{"compound": "reaction PhEt* → cyclo[C(CHCH3)CHCHCHCHCH]* + H* on Mo(111)", "system": "PhEt: ethylbenzene", "method": "optB88-vdW//rev-vdW-DF2", "remark": "not checked against measurements", "reaction energy (each species adsorbed separately) [eV]": -0.57}
{"compound": "Rh(CH₂CHCH)(CO)₂(a) → Rh(CO)₂(a) + CH₂CHCH(a) on the rhodium (211) surface", "method": "RPBE//rev-vdW-DF2", "remark": "this method puts whole depositions too far uphill", "reaction energy (each species adsorbed separately) [eV]": 0.04}
{"compound": "formation of MoO₂(HBr)(NH)Br* from MoO₂(NH₂)Br₂* on the Mo/N-terminated (001) surface of β-Mo₂N", "method": "RPBE//rev-vdW-DF2", "remark": "this method puts whole depositions too far uphill", "reaction energy (each species adsorbed separately) [eV]": 1.54}
{"compound": "the reaction Ru(cod)(CO)* → Ru(cod)* + CO* on Ru(0001)", "system": "cod: 1,5-cyclooctadiene", "method": "optB88-vdW//rev-vdW-DF2", "remark": "this method puts whole depositions too far uphill", "reaction energy (each species adsorbed separately) [eV]": 0.15}
{"compound": "W(110) (clean surface)", "system": "reaction HfCl4 → HfCl3* + Cl* at a full inhibitor layer of ethanethiol (bound by EtSH → C2H5S* + ½ H2; 6.1 per nm²), slab cell with a surface area of 1.48 nm²", "method": "r²SCAN+rVV10", "remark": "not checked against measurements; a product has no bond to the surface, and might desorb; other bonds change too; the inhibitors move aside, over an unknown barrier", "reaction energy (from the separated reactants to the adsorbed products) [eV]": -1.17}
{"compound": "CH₂* → CH* + H* on Al/Ni-terminated NiAl(110)", "method": "optB88-vdW//rev-vdW-DF2", "remark": "not checked against measurements", "reaction energy (each species adsorbed separately) [eV]": -0.31}
{"compound": "porous organosilicate glass (SiCOH) with two methyl groups to three Si (modelled as Si27C18O45H54)", "system": "reaction Si-O + HBr → Si-Br + H-O of one molecule with one Si-O bond, at one 1.61 Å bond picked as typical, with the attacked Si bonded to 4 O, and the leaving O to 2 Si at an angle of 143° to the bond", "method": "PBE0-D3(BJ) on r²SCAN+rVV10 geometries", "remark": "the same calculation in r2SCAN+rVV10 missed its lab check on reaction energies; the glass is a bond-switching model", "reaction energy (from the free gas and the empty glass, negative if favourable) [eV]": 0.40}
{"compound": "reaction of adsorbed RhCl with adsorbed H to give adsorbed Rh and adsorbed HCl on Al/Rh-terminated RhAl(110)", "method": "r²SCAN+rVV10//rev-vdW-DF2", "remark": "this method puts whole depositions too far uphill", "reaction energy (each species adsorbed separately) [eV]": 1.66}
{"compound": "amorphous Al2O3 with 7.2 OH per nm²", "system": "reaction O-H* + GeCl4 → O-GeCl3* + HCl, 1.11 nm² cell", "method": "HSE06-D3(BJ)//r²SCAN+rVV10", "remark": "not checked against measurements; one patch of a glass that a learned potential made; the slab has a lower form", "reaction energy (from the separated reactants to the adsorbed products) [eV]": -0.86, "reaction energy (from the separated reactants to the separated products) [eV]": -0.43, "desorption energy of the gaseous product [eV]": 0.43}
{"compound": "the reaction CHCHCCCH* → CHCCCH* + CH* on Si-terminated IrSi(011) (axes b < a < c)", "method": "rev-vdW-DF2", "remark": "not checked against measurements", "reaction energy (each species adsorbed separately) [eV]": 1.43}
{"compound": "fragmentation of adsorbed SiH₃SiH into SiH₃ and SiH adspecies on Si-terminated NbSi₂(101̄2)", "method": "optB88-vdW//rev-vdW-DF2", "remark": "not checked against measurements", "reaction energy (each species adsorbed separately) [eV]": -0.50}
{"compound": "HCl_ads → Cl_ads + H_ads on NiSi₂(111), Si-terminated", "method": "optB88-vdW//rev-vdW-DF2", "remark": "not checked against measurements", "reaction energy (each species adsorbed separately) [eV]": -1.44}
{"compound": "CH₃O* dissociation to HCHO* + H* on Ni-terminated δ-Ni₂Si(100) (cell axes ordered b < a < c)", "method": "rev-vdW-DF2", "remark": "not checked against measurements", "reaction energy (each species adsorbed separately) [eV]": 0.66}
{"compound": "reaction Mo((CH3)3CN)* → Mo(CH3C(CH2)(CH3)N)* + H* on Si-terminated hexagonal MoSi2(10-11)", "method": "RPBE//rev-vdW-DF2", "remark": "this method puts whole depositions too far uphill", "reaction energy (each species adsorbed separately) [eV]": 0.02}
{"compound": "a-HfO₂ with an OH site density of 6.7 sites/nm²", "system": "reaction HfCl4 → HfCl3* + Cl* at a full inhibitor layer of (dimethylamino)trimethylsilane (bound by SiMe3(NMe2) + H* → SiC3H9* + C2H7N; 2.5 per nm²), less one molecule per cell,, slab cell with a surface area of 1.19 nm²", "method": "rev-vdW-DF2//r²SCAN+rVV10", "remark": "not checked against measurements; in the adsorbed product the ligand only bridges to the surface; one patch of a glass that a learned potential made", "reaction energy (from the separated reactants to the adsorbed products) [eV]": -1.78}
{"compound": "the reaction CH3OH* → CH2OH* + H* on Ir(211)", "method": "rev-vdW-DF2", "remark": "not checked against measurements", "reaction energy (each species adsorbed separately) [eV]": -0.79}
{"compound": "elementary step SiH₃N(CH₃)₂* + * → SiH₂N(CH₃)₂* + H* on Mo₃Si(110) with Si termination", "method": "r²SCAN+rVV10//rev-vdW-DF2", "remark": "not checked against measurements", "reaction energy (each species adsorbed separately) [eV]": 0.29}
{"compound": "BSG dielectric containing four boron atoms per 15 silicon atoms (represented by Si₃₀B₈O₇₂)", "system": "reaction Si-O + H2O → Si-OH + H-O of one molecule with one Si-O bond, for one representative 1.62 Å Si–O bond, attacked Si coordinated by 4 O, leaving O by 2 Si, Si–O–Si angle 136°", "method": "PBE0-D3(BJ) on r²SCAN+rVV10 geometries", "remark": "the same calculation in r2SCAN+rVV10 missed its lab check on reaction energies; the glass is a bond-switching model", "reaction energy (from the free gas and the empty glass, negative if favourable) [eV]": 0.36}
{"compound": "a-WO₃ with 4.1 OH/nm² (W native oxide model)", "system": "reaction O-H* + RuO4 → O-RuO3(OH)*, slab cell with a surface area of 1.46 nm²", "method": "rev-vdW-DF2//r²SCAN+rVV10", "remark": "not checked against measurements; one patch of a glass that a learned potential made; the product isn't quite the equation's", "reaction energy (from the separated reactants to the adsorbed products) [eV]": 0.39}
{"compound": "(0001)-oriented β-Si₃N₄ covered by NH₂ and NH species at respective areal densities of 6.0 and 6.0 per nm²", "system": "etch step (*N)2(*NH)Si(SH) + HF(g) → (*N)2SiF(SH) + *NH2 (HF breaking the Si-N back bond (to *NH)), 1.50 nm² slab model", "method": "r²SCAN+rVV10", "remark": "not checked against measurements; other bonds change too", "reaction energy (from the separated reactants to the product, at the best site found) [eV]": 1.20}
{"compound": "amorphous SiO₂ surface bearing 4.1 OH groups per nm²", "system": "reaction O-H* + (O)2WF4* → (O)3WF3* + HF (later ligand exchange; following O-H* + WF6 → O-WF5* + HF and then O-H* + O-WF5* → (O)2WF4* + HF; the grafted W is bonded to two O of the surface), lateral cell area of 1.45 nm²", "method": "RPBE//r²SCAN+rVV10", "remark": "not checked against measurements; may be largely strain; one patch of a glass that a learned potential made", "reaction energy (to the separated products) [eV]": 1.02, "reaction energy (to the adsorbed products, before desorption) [eV]": 2.36}
{"compound": "the reaction Al(CH3)ClI* → AlClI* + CH3* on Al-terminated Al3Ta(110)", "method": "r²SCAN+rVV10//rev-vdW-DF2", "remark": "this method puts whole depositions too far uphill", "reaction energy (each species adsorbed separately) [eV]": 0.66}
{"compound": "the reaction Co(acac)2* → Co(CH3C(O)CHC(CH2)O)(acac)* + H* on Al/Co-terminated CoAl(110)", "system": "acac: acetylacetonate", "method": "rev-vdW-DF2", "remark": "this method puts whole depositions too far uphill; the program warned about an electronic state", "reaction energy (each species adsorbed separately) [eV]": -0.65}
{"compound": "the reaction Zr(N(CH3)2)2(Cp)* → Zr(N(CH3)2)(Cp)* + N(CH3)2* on Si-terminated ZrSi2(021) (axes c < a < b)", "method": "r²SCAN+rVV10//rev-vdW-DF2", "remark": "this method puts whole depositions too far uphill", "reaction energy (each species adsorbed separately) [eV]": -0.92}